[r²SCAN] Ge, Pt substitutional (Pt_Ge), at the measured lattice, charge -2, atom: Ge with 1 Pt at 2.37 Å and 3 Ge at 2.42 to 2.46 Å, 2.4 Å from the defect: ground-state Bader charge of Ge = 0.19 e, Ge Bader charge variation ΔQ with respect to the perfect lattice = 0.19 e